Computed values

La3Al4Sn2 in C2/m | DFT (r2SCAN) | Sn 5s PDOS per atom integrated over occupied states 1.2 | normalized first moment of the occupied Sn 5s projected density of states about EF -8.16 eV | Sn 5p PDOS per atom integrated over occupied states 2.8 | normalized first moment of the occupied Sn 5p projected density of states about EF -2.72 eV